Simulation summary

We ran r2SCAN on HSE06 geometries on interstitial hydrogen next to a lattice vacancy in diamond-cubic Ge (at the measured lattice, charge 0, spin 1/2, about Cs symmetry, nucleus: H with 1 Ge at 1.54 Å, part of the defect, 2.75 Å from the atom with the most spin) (remark: probably depends on the cell's size; sensitive to the k-mesh) and found that its Voronoi spin population of the atom is 0.029 electrons.
We ran HSE on iridium substituting for gallium in zinc-blende GaAs (space group F-43m, cubic) (charge 0, spin 1, about Cs symmetry, nucleus: Ir with 4 As at 2.38 to 2.41 Å, part of the defect and with the most spin) (remark: the ground state is unsure) and found that its Voronoi spin population of the atom is 0.944 electrons, its atomic s spin population ρ$_s$ (PAW sphere) is 0.043 electrons, its PAW-sphere p spin population of the atom is 0.029 electrons, its d-orbital spin population in the atom's PAW sphere is 0.685 electrons and its f-electron spin density integrated over the atomic PAW sphere is -0.001 electrons.
When magnesium substituting for aluminum next to lanthanum substituting for aluminum in α-Al$_2$O$_3$ (charge 0, spin 1/2, about C1 symmetry, nucleus: La with 10 O at 2.14 to 3.01 Å, part of the defect, 4.1 Å from the atom with the most spin) is calculated with DD-PBE0 on HSE06 geometries, the Voronoi spin population of the atom is 0.031 electrons.
We ran PBEsol on HSE06 geometries on interstitial chromium in zinc-blende Si$_{0.5}$Ge$_{0.5}$ (space group F-43m, cubic) (an ordered alloy, charge +1, spin 5/2, about Td symmetry, nucleus: Si with 4 Ge at 2.40 Å, 6.07 Å from the atom with the most spin, mean of 12 alike) and found that its Voronoi spin population of the atom is 0.009 electrons.
When ruthenium substituting for titanium in antiferrodistortive TiSrO$_3$ (charge +2, spin 1, about C1 symmetry, nucleus: Ti with 6 O at 1.88 to 2.01 Å, 3.93 Å from the atom with the most spin) is calculated with r2SCAN on HSE06 geometries (remark: some of the distortion may be the host's own), the Voronoi spin population of the atom is 0.003 electrons.
We ran DD-PBE0 on HSE06 geometries on germanium substituting for silicon next to boron substituting for carbon in 4H-SiC (4H polytype, charge +1, spin 1, on the hexagonal site of Si and the quasi-cubic site of C, about C1 symmetry, nucleus: Si with 3 C at 1.88 to 1.89 Å and 1 B at 1.93 Å, 1.93 Å from the atom with the most spin) (remark: the ground state is unsure) and found that its Voronoi spin population of the atom is 0.004 electrons.
When Cd on In's site in bixbyite In2O3 (space group Ia-3) (charge 0, spin 1/2, on the In site with 6 O at a mean 2.19 Å, about C2 symmetry, nucleus: In with 6 O at 2.14 to 2.23 Å, 4.33 Å from the atom with the most spin, mean of 2 alike) is calculated with PBEsol on HSE06 geometries, the Voronoi spin population of the atom is -0.001 electrons.
We ran r2SCAN on HSE06 geometries on chlorine substituting for oxygen next to carbon substituting for oxygen in β-Ga$_2$O$_3$ (space group C2/m, monoclinic) (charge 0, spin 1/2, on the O site with 3 Ga at a mean 1.91 Å and the O site with 4 Ga at a mean 2.01 Å, about Cs symmetry, nucleus: C with 4 Ga at 1.91 to 2.19 Å, part of the defect and with the most spin) (remark: this charge is never the stable one) and found that its Voronoi spin population of the atom is 0.659 electrons.
When interstitial copper next to strontium substituting for hafnium in monoclinic HfO$_2$ (charge +2, spin 1/2, about C1 symmetry, nucleus: Hf with 7 O at 2.01 to 2.33 Å, 2.08 Å from the atom with the most spin) is calculated with PBEsol on HSE06 geometries, the Voronoi spin population of the atom is -0.009 electrons.
When tungsten substituting for gallium in ZnGaInO$_4$ (space group P2/m, monoclinic) (Ga and Zn ordered in rows, charge +1, spin 1, about Cs symmetry, nucleus: Ga with 5 O at 1.86 to 2.17 Å, 3.36 Å from the atom with the most spin, mean of 2 alike) is calculated with PBEsol on HSE06 geometries, the Voronoi spin population of the atom is 0.007 electrons.
When Y on Zr's site next to interstitial H in HfZrO4 (space group Pc) (polar orthorhombic phase, Hf and Zr in alternate (001) planes, charge -1, spin 1/2, about C1 symmetry, nucleus: Zr with 7 O at 2.04 to 2.31 Å, 3.55 Å from the atom with the most spin) is calculated with r2SCAN on HSE06 geometries (remark: this charge is never the stable one), the Voronoi spin population of the atom is 0.011 electrons.
When interstitial lithium next to magnesium substituting for silicon in alpha-quartz SiO$_2$ (charge 0, spin 1/2, about C1 symmetry, nucleus: Si with 4 O at 1.60 to 1.63 Å, 3.32 Å from the atom with the most spin) is calculated with DD-PBE0 on HSE06 geometries, the Voronoi spin population of the atom is 0.000 electrons.
When germanium substituting for yttrium in C-type Y$_2$O$_3$ (charge 0, spin 1/2, on the Y site with 6 O at a mean 2.28 Å, about C3 symmetry, nucleus: Y with 6 O at 2.27 to 2.32 Å, 5.45 Å from the atom with the most spin, mean of 3 alike) is calculated with DD-PBE0 on HSE06 geometries (remark: this charge is never the stable one), the Voronoi spin population of the atom is 0.000 electrons.
When Cu on Mg's site in MgO (space group Fm-3m) (charge +1, spin 1, about Oh symmetry, nucleus: Mg with 6 O at 2.08 to 2.11 Å, 2.98 Å from the atom with the most spin, mean of 12 alike) is calculated with r2SCAN on HSE06 geometries, the Voronoi spin population of the atom is -0.002 electrons.
When interstitial copper next to a germanium substitutional in diamond cubic Si (space group Fd-3m, cubic) (charge 0, spin 1/2, about C2v symmetry, nucleus: Cu with 9 Si at 2.42 to 2.76 Å and 1 Ge at 2.79 Å, part of the defect and with the most spin) is calculated with DD-PBE0 on HSE06 geometries (remark: probably depends on the cell's size), the Voronoi spin population of the atom is 0.101 electrons.
We ran r2SCAN on HSE06 geometries on an aluminum vacancy next to hafnium substituting for aluminum in wurtzite AlN (space group P6$_3$mc, hexagonal) (charge 0, spin 1, about Cs symmetry, nucleus: Hf with 5 N at 1.95 to 2.60 Å, part of the defect, 4.3 Å from the atom with the most spin) and found that its Voronoi spin population of the atom is 0.006 electrons.
We ran PBEsol on HSE06 geometries on Mn on Ga's site next to interstitial Be in wurtzite GaN (space group P63mc) (charge +1, spin 5/2, about Cs symmetry, nucleus: Mn with 4 N at 1.97 to 2.18 Å and 1 Be at 2.28 Å, part of the defect and with the most spin) and found that its Voronoi spin population of the atom is 4.271 electrons.
When rhodium substituting for silicon in beta-Si$_3$N$_4$ (charge -1, spin 1, about C1 symmetry, nucleus: Si with 4 N at 1.66 to 1.75 Å, 3.07 Å from the atom with the most spin) is calculated with DD-PBE0 on HSE06 geometries, the Voronoi spin population of the atom is 0.012 electrons.
When chromium substituting for gallium in zinc-blende GaP (charge -2, spin 5/2, about Td symmetry, nucleus: Ga with 4 P at 2.31 to 2.38 Å, 3.83 Å from the atom with the most spin, mean of 12 alike) is calculated with HSE, the Voronoi spin population of the atom is 0.026 electrons, the atomic s spin population ρ$_s$ (PAW sphere) is 0.011 electrons, the PAW-sphere p spin population of the atom is 0.007 electrons and the d-orbital spin population in the atom's PAW sphere is 0.003 electrons.
When an oxygen vacancy next to chlorine substituting for oxygen in baddeleyite (ZrO$_2$) (charge +2, spin 1/2, on the O site with 3 Zr at a mean 2.09 Å and the O site with 3 Zr at a mean 2.09 Å, about C1 symmetry, nucleus: Zr with 5 O at 2.02 to 2.14 Å and 1 Cl at 2.43 Å, 3.61 Å from the atom with the most spin) is calculated with HSE, the Voronoi spin population of the atom is 0.143 electrons, the atomic s spin population ρ$_s$ (PAW sphere) is 0.010 electrons, the PAW-sphere p spin population of the atom is 0.003 electrons, the d-orbital spin population in the atom's PAW sphere is 0.060 electrons and the f-electron spin density integrated over the atomic PAW sphere is 0.001 electrons.
When Mg on In's site next to P on In's site in zinc-blende InP (space group F-43m) (charge 0, spin 1/2, about C1 symmetry, nucleus: P with 1 P at 2.27 Å and 3 In at 2.61 to 2.68 Å, 4.0 Å from the atom with the most spin) is calculated with r2SCAN on HSE06 geometries, the Voronoi spin population of the atom is 0.067 electrons.
We ran DD-PBE0 on HSE06 geometries on zirconium substituting for lanthanum next to fluorine substituting for oxygen in hexagonal La$_2$O$_3$ (charge -1, spin 1/2, on the O site with 6 La at a mean 2.73 Å, about C1 symmetry, nucleus: La with 6 O at 2.35 to 2.93 Å and 1 F at 2.77 Å, with the most spin) (remark: the cell is far too small for this state) and found that its Voronoi spin population of the atom is 0.118 electrons.
When fluorine substituting for oxygen next to arsenic substituting for germanium in tetragonal GeO$_2$ (charge +1, spin 1/2, about Cs symmetry, nucleus: F with 2 Ge at 1.92 to 1.98 Å, part of the defect, 2.25 Å from the atom with the most spin) is calculated with HSE (remark: this charge is never the stable one), the Voronoi spin population of the atom is 0.064 electrons, the atomic s spin population ρ$_s$ (PAW sphere) is 0.005 electrons and the PAW-sphere p spin population of the atom is 0.039 electrons.
We ran r2SCAN on HSE06 geometries on interstitial hydrogen next to lanthanum substituting for zirconium in zircon (ZrSiO$_4$) (charge -1, spin 1/2, about C1 symmetry, nucleus: La with 8 O at 2.31 to 2.57 Å, part of the defect, 3.74 Å from the atom with the most spin) (remark: this charge is never the stable one) and found that its Voronoi spin population of the atom is 0.004 electrons.